Task: estimate the r²SCAN result for Pd impurity in orthorhombic MoN (Pnma, No. 62) (element-rich limits at μi = μi(pure element) or where a vacancy formation energy reaches zero, other compounds neglected) (remark: this method missed its lab check; the perfect host can distort, which makes this less sure; this route is in doubt).
Answer: equilibrium activation energy of diffusion by Mo vacancies, from its most stable site (Mo-rich) 3.23 eV and equilibrium activation energy of diffusion by Mo vacancies, from its most stable site (N-rich) 2.20 eV